{"formula": "ordered Cs₂S₀.₅Se₀.₅", "sg": "#166", "xc": "mBEEF", "theoretical band gap [eV]": 2.36}
{"formula": "Ga₇P₂As₂Sb₃", "sg": "#8", "case": "v_Ga[0] center (site 6 of 7), 42-atom supercell, elemental reference states", "xc": "GGA-PBEsol", "remark": "doubtful", "formation energy [eV]": 1.65}
{"formula": "Bi₂SSeI₂", "sg": "#6", "case": "sheet, thickness of 2 layers", "xc": "rVV10", "remark": "doubtful", "ionization energy [eV]": 6.06}
{"formula": "ordered Sc₀.₅Al₀.₅N", "sg": "#6", "case": "Ga_Al center (site 3 of 4), 1 of 8 replaced", "xc": "GGA-PBEsol", "substitution energy [eV]": 1.81}
{"formula": "CuAl2-type FeGe₂", "case": "Co_Ge center, 1 of 16 replaced", "xc": "GGA-PBEsol", "density of states within about 0.4 eV of the Fermi level [states/eV per atom]": 0.624, "spin polarisation near the Fermi level [%]": -31.43, "net spin moment of the cell [μB]": 10.63, "largest spin moment on one atom [μB]": 1.335}
{"formula": "α-TeVO4", "sg": "P21/c", "case": "(001) surface, 6.0 Å film", "xc": "r2SCAN+rVV10", "theoretical band gap [eV]": 1.33}
{"formula": "Na₆AsBi", "sg": "#187", "xc": "GGA-PBEsol", "volume [Å³ per atom]": 27.7}
{"formula": "zirconium niobium nitride ZrNbN", "sg": "#129", "case": "(1 0 1) surface, film thickness 9.1 Å", "xc": "GGA-PBEsol", "surface energy [J/m²]": 2.75}
{"formula": "CrB2", "sg": "P63/mmc", "case": "neutral B vacancy (site 1 of 3), 48-atom cell, B-rich", "xc": "SevenNet-0 (machine-learned potential)", "formation energy [eV]": 1.06}
{"formula": "Sc2ZrAl6", "sg": "P6/mmm", "case": "neutral Zr vacancy, 54-atom cell, from the pure elements", "xc": "GGA-PBEsol", "formation energy [eV]": 2.59}
{"formula": "intermetallic MoNiAl₁₀", "sg": "#148", "case": "Fe_Ni center, 1 of 4 replaced", "xc": "MACE-MPA-0 (machine-learned potential)", "substitution energy [eV]": -0.08}
{"formula": "Cu5Al", "sg": "P-62m", "case": "(10-10) surface, 11.5 Å film", "xc": "r²SCAN", "work function [eV]": 4.44}
{"formula": "cadmium mercury sulfide CdHg₅S₆", "sg": "#1", "case": "Ag_Cd center, 1 of 4 replaced", "xc": "r2SCAN+D3(BJ)", "lattice constant a [Å]": 4.186, "lattice constant b [Å]": 6.980, "lattice constant c [Å]": 10.21, "mean distance from the doped site to its 4 nearest neighbours [Å]": 2.568, "change in volume per atom [%]": -0.770}
{"formula": "titanium vanadium carbide TiVC₂", "sg": "#194", "case": "(112̄0) surface, film thickness 4.5 Å", "xc": "HSEsol", "remark": "doubtful: it includes the strain energy of another functional's geometry", "surface energy [J/m²]": 3.61}
{"formula": "intermetallic Cu₂Sn₃(0001)", "sg": "#167", "case": "film thickness 5.2 Å", "xc": "PET-OMat-S (machine-learned potential)", "surface energy [J/m²]": 0.69}
{"formula": "Ga5Al3N5P3", "sg": "P3m1", "case": "Ge substituting for Ga (site 4 of 5), 1 in 15", "xc": "r2SCAN+SOC", "substitution energy [eV]": 1.60}